We ran DFT (PBE) on V6AlSb (space group Pm-3) and found that its density of states N(E) averaged over approximately EF ± 0.4 eV is 1.205 states/eV per atom.
When Se substituting for P (next to 6 Al) in ScAl2P3 (space group P-6m2) (1 in 12) is calculated with MS2 (remark: doubtful: the average over energy may be far from the value at the Fermi level itself, and can even change the other way), the density of states N(E) averaged over approximately EF ± 0.4 eV is 0.176 states/eV per atom.
We ran DFT (PBEsol) on the point defect Ta_Zr (site 2 of 3) in HfZr3CN3 (space group R3m) (1/12 substitution) and found that its density of states N(E) averaged over approximately EF ± 0.4 eV is 0.300 states/eV per atom.
When the point defect Si_Al in Mg2AlIn (space group P2/m) (1/8 substitution) is calculated with r²SCAN+rVV10, the density of states N(E) averaged over approximately EF ± 0.4 eV is 0.383 states/eV per atom.
When LaAuAl3 (space group I4mm) is calculated with PBE+D3, the density of states N(E) averaged over approximately EF ± 0.4 eV is 0.294 states/eV per atom.
We ran vdW-DF-cx on TaWMo4P6 (space group Pmm2) and found that its density of states N(E) averaged over approximately EF ± 0.4 eV is 0.411 states/eV per atom.
We ran DFT (PBEsol) on Cu5Au4Zn3 (space group P321) and found that its density of states N(E) averaged over approximately EF ± 0.4 eV is 0.300 states/eV per atom.
When Zr2CSe (space group R-3m) is calculated with DFT (r2SCAN) (remark: doubtful), the density of states N(E) averaged over approximately EF ± 0.4 eV is 0.282 states/eV per atom.
We ran DFT (PBE) on the neutral point defect Sn_Cu (site 3 of 3) in Cu5AuSn2 (space group Amm2) (supercell size: 32 atoms) and found that its density of states N(E) averaged over approximately EF ± 0.4 eV is 0.285 states/eV per atom.
When CSi3 (space group R3m) is calculated with DFT (PBE) (remark: doubtful), the density of states N(E) averaged over approximately EF ± 0.4 eV is 0.207 states/eV per atom.
When Mg4AgAu3 (space group Im-3m) is calculated with DFT-LDA, the density of states N(E) averaged over approximately EF ± 0.4 eV is 0.279 states/eV per atom and the excess enthalpy over a mechanical mixture of Pm-3m MgAu and Pm-3m MgAg is -5.929 meV/atom.
We ran LAK on ZrTiGeSi3 (space group C2) and found that its density of states N(E) averaged over approximately EF ± 0.4 eV is 0.329 states/eV per atom.
When ruthenium dioxide (space group P42/mnm) is calculated with DFT-LDA, the density of states N(E) averaged over approximately EF ± 0.4 eV is 0.680 states/eV per atom.
We ran AM05 on the neutral point defect v_Si (site 2 of 4) in CoPt2NiSi4 (space group Pm) (supercell size: 32 atoms) and found that its density of states N(E) averaged over approximately EF ± 0.4 eV is 0.344 states/eV per atom.
When a neutral Co interstitial in Co2Al5 (space group P63/mmc) (28-atom cell) is calculated with TPSS, the density of states N(E) averaged over approximately EF ± 0.4 eV is 0.379 states/eV per atom.
When LaAuGe (space group P63mc) is calculated with DFT (r2SCAN), the density of states N(E) averaged over approximately EF ± 0.4 eV is 0.254 states/eV per atom.